Calculated properties

We ran HSE06-D3(BJ)//r2SCAN+rVV10 with a ωB97M-V cluster correction on the etch step (*Ge)(*GeH)2Ge• + Cl2(g) → (*Ge)(*GeH)2GeCl + Cl(g) (the dangling bond taking Cl from Cl2) on Ge(110), with one H on each top Ge atom (1.36 nm² cell) (remark: not checked against measurements; other bonds change too) and found that its energy required to desorb the volatile reaction product is 1.47 eV. We ran HSE06-D3(BJ)//r2SCAN+rVV10 on the ligand transfer F* + SiBr(CH3)3 → Br* + SiF(CH3)3, which hands Br to a top La atom (originally bonded to 9 F) on LaF3(0001) surface (surface area of 1.33 nm² per cell) (remark: not checked against measurements; includes a rearrangement after desorption) and found that its desorption energy of the gaseous reaction product is -0.23 eV. We ran r2SCAN+rVV10 on the ligand transfer F* + B(CH3)3 → CH3* + BF(CH3)2, which hands CH3 to a top Al atom (originally bonded to 4 F and 2 O) on AlOF (amorphous) (surface area of 1.39 nm² per cell) (remark: not checked against measurements; includes a rearrangement after desorption; one site of one small amorphous model; the starting site has a lower form) and found that its desorption energy of the gaseous reaction product is -0.15 eV. When the etch step *RuF4 + *F → RuF5(g) (the Ru is an adatom, and takes F from the terrace) on Ru(10-10) bearing 1.1 terrace F per nm² (surface area of 0.92 nm² per cell) is calculated with r2SCAN+rVV10 (remark: not checked against measurements; other bonds change too; r2SCAN+rVV10's magnetism here may be an artefact; the open-shell product is less sure), the negative of the adsorption energy of the gaseous product in its most stable adsorbed form found is 6.00 eV. We ran HSE06-D3(BJ)//r2SCAN+rVV10 with a CCSD(T) cluster correction on the reaction O-AlEt2* + H2 → O-AlHEt* + C2H6 (co-reactant's ligand exchange; following O-H* + AlEt3 → O-AlEt2* + C2H6; the grafted Al is bonded to one O and one OH of the surface) on α-cristobalite SiO2(101) surface with 4.9 single silanol groups/nm² (in-plane supercell area of 1.63 nm²) (remark: not checked against measurements; includes a rearrangement after desorption) and found that its ΔE for desorption of the volatile product is -0.40 eV. We ran HSE06-D3(BJ)//r2SCAN+rVV10 with a ωB97M-V cluster correction on the etch step (*N)2(*NH)SiF + HF(g) + H2O(g) → (*N)(*NH)SiF2 + *NH + H2O(g) (HF breaking the Si-N back bond (to *N), with H2O as the proton's relay) on β-phase Si3N4 (0001) surface functionalized with fluorine at 6.0 atoms/nm² and NH at 6.0 groups/nm² (simulation cell of 1.50 nm²) (remark: not checked against measurements; a better way to the gas may need less) and found that its energy required to desorb the volatile reaction product is 0.40 eV. We ran rev-vdW-DF2//r2SCAN+rVV10 on the etch step *Al + *OH + HF(g) → *Al-F + H2O(g) (HF turning OH into H2O) on a-Al2O3 with 7.2 OH/nm² (surface area of 1.11 nm² per cell) (remark: not checked against measurements; a better way to the gas may need less; one patch of a glass that a learned potential made; other bonds change too; the surface is metastable, as it has a lower form) and found that its desorption energy of the gaseous reaction product is 0.80 eV. We ran rev-vdW-DF2//r2SCAN+rVV10 on the etch step (*Ge)SiCl3 + *Si-Cl → *Ge-*Si + SiCl4(g), where the two that stay were already bonded before the step (SiCl4 leaving, with a neighbour's Cl; once the site has reacted with 2 Cl2; Ge in place of two of the site's Si neighbours) on Si(100)-(2×1) surface with every surface dimer terminated by one Cl per atom (surface area of 1.18 nm² per cell) (remark: r2SCAN+rVV10 missed its lab check on desorption; a better way to the gas may need less; includes the strain of a crowded layer) and found that its desorption energy of the gaseous reaction product is -0.06 eV.